Simulation summary

[GGA-PBEsol] α-cristobalite SiO2(101) with 4.9 single silanols per nm², band of the bend of CH bonded to two C and Ru (the 6th highest in wavenumber of 8 such; one mode per cell) at the reacting site after the step Ru(chd)(CO)3 → Ru(chd)(CO)2* + CO (chd = 1,3-cyclohexadiene), 1.6 nm² cell (remark: not checked against measurements; the product may have lower forms): infrared intensity (per cell, field normal to the surface) = 0.4 km/mol